{"formula": "gas-phase dissociation S(OMe)2 → S(OMe) + OCH3", "xc": "r2SCAN-D4//ωB97X-D3(BJ)", "remark": "not checked against measurements", "energy required to break the bond at T = 0 K [eV]": 2.50}
{"formula": "amorphous Al2O3 with 7.2 OH per nm²", "case": "surface O atom (bonded to H and Al, and to Si of the adsorbate; 0.1 Å below the adsorbate-free surface's top heavy atom) beside intact adsorbed Si2Cl6, coverage 0.90 per nm²", "xc": "PBEsol ΔSCF on r2SCAN+rVV10 geometries", "remark": "its lab check passed, but had no case like this; one small patch, and a learned potential made the glass; the surface is metastable, as it has a lower form; a bond of the surface opens", "O 1s binding energy (referenced to the vacuum level of the adsorbate-free surface, calibrated to one measured line) [eV]": 538.62, "O 1s chemical shift referenced to the substrate's own O 1s line [eV]": 2.58}